Calculated properties

Task: estimate the harmonic transition-state theory on RPBE//rev-vdW-DF2 result for CCHCHCHCC* → CCCHCHCC* + H* on Rh(100).
Answer: log10 k$_{fwd}$ (s⁻¹) at 200 °C 5.5, log10 k$_{fwd}$ (s⁻¹) at 300 °C 6.7, log10 k$_{fwd}$ (s⁻¹) at 400 °C 7.6 and base-10 logarithm of the per-site reverse rate constant in s⁻¹ at 300 °C and unit coverages 7.0